## LiHfZrIr2CuSn2 [R3m], temperature: 600, bands: hse06, carriers: holes, doping: 19
AMSET without the carriers' screening of phonons (r2SCAN's bands fitted to HSE06's, with spin-orbit coupling) results
mobility of holes at 600 K by AMSET: 19 cm²/(V s)
mobility of holes at 600 K by AMSET along the second-best axis: 19 cm²/(V s)
share of polar phonons in the pure crystal's scattering of holes at 600 K: 92 %
rate at which polar phonons scatter holes in the pure crystal at 600 K: 98.0 per ps
mobility with 10¹⁹ holes per cm³ at 600 K by AMSET: 18 cm²/(V s)
conductivity with 10¹⁹ holes per cm³ at 600 K by AMSET: 29 S/cm

## WO3 [P63/m]
r2SCAN+U results
density: 6.24 g/cm³
energy above competing phases: 138 meV/atom
expt.: WO3 (P21/c): density 7.16 g/cm³ (specific gravity)

## NaCl-type gallium telluride
r2SCAN+rVV10 results
plasma frequency along a: 7.77 eV
plasma frequency along b: 7.77 eV
plasma frequency along c: 7.77 eV
highest plasma frequency of any direction: 7.77 eV

## Ba2AsF [R-3m]
DFT-r2SCAN results
formation energy: -2.27 eV/atom

## vanadium nitride (VN) [P63/mmc]
DFT-r2SCAN results
density: 6.38 g/cm³
energy above competing phases: 101 meV/atom
cohesive energy: 5.98 eV/atom
states at Fermi level: 0.31 per eV per atom
expt.: VN (NaCl type, Fm-3m): cohesive energy 6.34 eV per atom; VN (rock-salt (B1), Fm-3m): density 6.13 g/cm³ (theoretical density from lattice constant)

## Bi3V3O11 [R-3]
DFT-r2SCAN results
shear modulus: 45 GPa
Young's modulus: 115 GPa

## NbRe2B [Cmcm]
Meep, on r2SCAN results
wire-grid extinction ratio at 365 nm: 45.2 dB
wire-grid transmittance at 365 nm: 61 %

## BeB2O4 [P-1]
DFT-r2SCAN results
calculated band gap: 8.15 eV

## titanium pyrophosphate (TiP2O7) [P4bm]
r2SCAN+rVV10 results
calculated band gap: 3.74 eV

## BiScSe3 [P21/m]
r2SCAN+rVV10 results
magnetic moment: 0.00 μB/atom

## ZrSn2O6 [Pnnm], temperature: 300
DFT-r2SCAN results
lattice thermal conductivity in its best direction at 300 K by the Boltzmann equation in r2SCAN: 37.56 W/(m K)
mean lattice thermal conductivity with one isotope of each element at 300 K by the Boltzmann equation in r2SCAN: 27.69 W/(m K)
share of the heat-carrying phonons' scattering that is by four-phonon collisions at 300 K by the Boltzmann equation in r2SCAN: 3.7 %
free path beyond which half of the heat is carried at 300 K by the Boltzmann equation in r2SCAN: 69.9 nm
lattice thermal conductivity along a at 300 K by the Boltzmann equation in r2SCAN: 19.56 W/(m K)
lattice thermal conductivity along b at 300 K by the Boltzmann equation in r2SCAN: 23.46 W/(m K)

## TcF4 [I4/mmm], (102) surface
r2SCAN+rVV10 results
remark: may be polar
surface energy: 0.52 J/m2